DFT results

LAK + Landauer transport gives Mo at the (11-23)[1-100] symmetric tilt grain boundary in hcp Ru (substituting for Ru, 1.21 solute atoms per nm²) (remark: the same calculation in r2SCAN missed its lab check on pure metals' clean boundaries; may not be converged) a solute-induced increase in specific grain boundary resistance of -0.006 fΩ m², a resistance–area product (RA) of 0.651 fΩ m², an average probability of electron reflection of 53.2 % and a ballistic Landauer conductance per unit area of 0.8178 ×10¹⁵ S/m².
transition-state theory on r2SCAN+rVV10 gives the etch step (*O)2SiF2 + HCl(g) + H2O(g) → (*O)SiClF2 + *OH + H2O(g) (HCl breaking the Si-O back bond, with H2O as the proton's relay; once the site has reacted with 1 HF) on amorphous SiO2 with 4.1 OH per nm² (at a site where one Si atom starts bonded to F at 1.57, F at 1.58, O at 1.59, O at 1.61 Å, 1.45 nm² cell) (remark: this method missed its lab check on barriers; one patch of a glass that a learned potential made; one site of one small amorphous model; the products lie above the transition state; the surface is metastable, as it has a lower form) a common logarithm of the elementary-step rate constant in s⁻¹ at 25 °C, referenced to the adsorbed state of -4.7, a common logarithm of the elementary-step rate constant in s⁻¹ at 250 °C, referenced to the adsorbed state of 2.2 and a common logarithm of the elementary-step rate constant in s⁻¹ at 600 °C, referenced to the adsorbed state of 5.8.
LC-ωPBE-D3(BJ)/SMD//B3LYP-D4 gives the aqueous cleavage of the Ge-O bond of GeCl3-OGeH3 (a cluster model of GeO2) by acid hydrolysis with H3O⁺ (3 further explicit waters, etchant at 1 mol/L, associative path) (remark: this method missed its lab check; the change with temperature is unreliable) a log10 of the Eyring rate constant per bond (s⁻¹) at 80 °C and 1 M etchant of 0.6 and a log10 of the Eyring rate constant per bond (s⁻¹) at 160 °C and 1 M etchant of 0.9.
HSE06 (partly with r2SCAN force constants) + T-matrix and Boltzmann transport gives Y_Ga in ZnInGaO4 [No. 160] (1 × 10²⁰ neutral defects per cm³, ordered configuration, averaged over crystal directions) (remark: the same calculation in r2SCAN missed its lab check; the real, disordered material conducts heat much less well) a kL (T = 200 K) of 38.7 W/m-K, a kL (T = 400 K) of 16.5 W/m-K and a kL (T = 600 K) of 10.5 W/m-K.
HSE06 gives Cl on C's site in 4H-SiC [P63mc] (on the 2b site with 4 Si neighbours at a mean 1.88 Å) a zero-phonon line for hole capture in charge state +2 of 1.81 eV, a reorganisation energy λ for hole capture by a centre of charge +2 of 0.44 eV, an average phonon energy for hole capture in charge state +2 of 71 meV, a lower limit of the Huang-Rhys parameter for hole capture at q = +2 of 6.2, a classical barrier height Eb for nonradiative h⁺ capture at q = +2 of 1.05 eV and a photoluminescence peak energy for radiative recombination of a valence-band hole with the defect in charge state +2 of 1.36 eV.
DD-r2SCAN predicts that N_i in diamond cubic Si [No. 227] (lowest-energy configuration for each charge state) has a V_rel (q = 0) of 4.6 Å³, a lower bound over defect orientations of the formation energy change per unit tensile biaxial strain in the (001) plane, defect charge 0 of -124 meV/%, an upper bound over defect orientations of the formation energy change per unit tensile biaxial strain in the (001) plane, defect charge 0 of 141 meV/%, a lowest slope of formation energy vs. tensile strain among defect orientations, uniaxial stress along [110], charge 0 of -60 meV/% and a strain derivative of the defect formation energy for uniaxial stress along [110] (tensile strain positive), charge state 0, maximum over defect orientations of 134 meV/%.
rev-vdW-DF2 gives CH3O on Mo(321) (supercell area of 1.11 nm²) a Φ(θ = 0.9 nm⁻²) of 4.14 eV, an average net Bader charge on each adsorbate at 0.9 nm^-2 of -0.60 e, a Φ(θ = 3.6 nm⁻²) of 3.54 eV, an average net Bader charge on each adsorbate at 3.6 nm^-2 of -0.60 e, a Φ(θ = 5.4 nm⁻²) of 3.30 eV and an average net Bader charge on each adsorbate at 5.4 nm^-2 of -0.58 e.
HSE06 gives Cl_O in amorphous In-Ga-Zn-O (In:Ga:Zn = 5:1:6) (fourfold oxygen site, bonds before substitution 1.94, 1.97 and 2.03 Å to Zn and 2.10 Å to In, εF at the CBM, ½Cl2 and ½O2 as references) (remark: a learned potential made the glass; not checked against measurements; one site in one model) a defect formation energy, q = +1 of 1.36 eV.
HSE06 on r2SCAN+rVV10 geometries gives a free-standing (0001) film of 4 cation layers cut from wurtzite (P63mc) ZnO (2×2 cell, with 1 × (O²⁻ added on the positive face and O²⁻ taken off on the negative face) per 36 Å² cell) (remark: not checked against measurements; the k-mesh can miss a band edge) an E_vac − E_CBM(bulk) at the positive polar face of 5.09 eV and an electron affinity (EA) based on the bulk conduction band edge, on the face with negative polarisation charge of 5.05 eV.
PBE0-D3(BJ) on r2SCAN+rVV10 geometries gives the reaction Y-O + HF → Y-F + H-O of one molecule with one Y-O bond in vitreous Y2O3 (search over bonds of this kind, lowest result) (remark: the same calculation in r2SCAN+rVV10 missed its lab check on reaction energies; a learned potential made the glass; the search is unsure in glasses with a metal; the attacked bond doesn't fully break) a ΔEr with respect to the isolated gas molecule and the empty glass host (exothermic if < 0) of -2.42 eV.
r2SCAN-D4//ωB97X-D3(BJ) predicts that the reactant complex of the gas-phase ligand exchange MoO2Cl2 + AlH3 → MoH(O)2Cl + AlH2Cl (singlet) (remark: not checked against measurements) has an enthalpy change from the free reactants at 298 K of -119.6 kJ/mol.
PBE0-D3(BJ)//ωB97X-D3(BJ) predicts that the gas-phase ligand exchange NbI5 + SiH2Cl2 → NbClI4 + SiH2ClI (remark: not checked against measurements) has a singlet TS enthalpy relative to isolated reactants (T = 298 K) of 61.7 kJ/mol.
B3LYP-D4/C-PCM predicts that the third transition state in the aqueous cleavage of the Si-N bond of Si(NH2)3-N(CH3)SiH3 (a cluster model of SiCN) by F⁻ (3 further explicit waters, etchant at 1 mol/L, associative path; at this point: Si-N breaks) has a Si–N_LG distance (LG: leaving group) of 2.706 Å and an imaginary-mode frequency νi (magnitude) of 57 cm^-1.
DD-r2SCAN predicts that F on O's site next to interstitial H in monoclinic HfO2 [P21/c] (on the O site with 3 Hf neighbours at a mean 2.08 Å, net spin 1 μB at charge +1 and 0 μB at charge 0, in a metastable form at charge 0) (remark: one charge is never the lowest (negative U)) has a (+/0) donor level above the valence band of 5.99 eV and a (+/0) donor level below the conduction band of 0.59 eV.
PBE0-D3(BJ) gives the gas-phase reaction SiF3CH3 → CH3F + SiF2 (remark: not checked against measurements) a ΔrH(298 K) of 402.3 kJ/mol and a molar reaction entropy at 298 K, 1 bar of 165 J/(mol K).
r2SCAN molecular dynamics predicts that the recoil ejection of N from the surface of bare β-Si3N4(10-10) (PKA: outermost N with 2 N–Si bonds to the surface, E_PKA = 10.2 eV, direction: outward normal, cell: 1.32 nm², temperature: 0 K, one trajectory) has a height gained by the nitrogen atom after 4.73 fs of 0.53 Å, a height gained by the nitrogen atom after 10.7 fs of 1.06 Å, a height gained by the nitrogen atom after 17.01 fs of 1.50 Å, a height gained by the nitrogen atom after 25.98 fs of 2.03 Å, a height gained by the nitrogen atom after 36.37 fs of 2.54 Å and a height gained by the nitrogen atom after 48.01 fs of 3.04 Å.
r2SCAN predicts that O at the Σ11 (332)[1-10] symmetric tilt grain boundary in fcc Cu (substituting for Cu 0.9 Å from the boundary plane, one solute atom per 1.20 nm²) (remark: this method missed its lab check; the solute relaxes over 1 Å off that site) has a segregation energy relative to an interstitial site in bulk Cu (negative = favorable segregation) of -0.60 eV.
B2GP-PLYP-D3(BJ)//ωB97X-D3(BJ) gives the gas-phase dissociative electron attachment e⁻ + LuOF → LuF + O⁻ (remark: not checked against measurements) a thermochemical reaction threshold ΔE(0 K) of 3.69 eV.
r2SCAN+rVV10//rev-vdW-DF2 gives N(CH3)2* dissociation into CH3NCH2* and H* on Si-terminated C54 TiSi2(111) with 8.8 Si adatoms per nm² (supercell area of 1.36 nm²) (remark: the same calculation in rev-vdW-DF2 missed its lab check on clean surfaces' barriers) a barrier height from the adsorbed reactant to the transition state of 1.47 eV, a reverse activation barrier from the separately adsorbed products of 1.23 eV and a ΔETS relative to the clean surface (gas-phase reference for both) of 0.27 eV.
r2SCAN+rVV10 predicts that the reaction P-O + HF → P-F + H-O of one molecule with one P-O bond in P-doped silica glass (PSG, atomic P/Si = 1/8, Si32P4O74 supercell) (at the saddle point, for one site chosen for a low-lying TS (bond length 1.58 Å, attacked P neighbors: 4 O, leaving O neighbors: 2 P, P–O–P angle: 132°)) (remark: the glass is a bond-switching model; other bonds change too; the highest of 3 saddles; the H passes by way of another atom; a higher saddle may lie on the way) has an atoms-in-molecules (AIM) charge on the P undergoing attack of 3.80 e, a Bader charge q(O) of the leaving atom of -1.49 e, a Bader charge on the F atom of the molecule of -0.81 e and a q_Bader(transferred H) of 0.71 e.
r2SCAN+rVV10 predicts that the reaction NH2* + BuPO3H2 → O2P(OH)Bu* + NH3 (BuPO3H2 = butylphosphonic acid) on AlN(0001), with NH2 on three in four of the top Al atoms and NH3 on the rest (1.00 nm² cell) (remark: the polar slab has an unscreened field) has a lower bound on the magnitude of the imaginary vibrational frequency at the transition state of 39 cm^-1.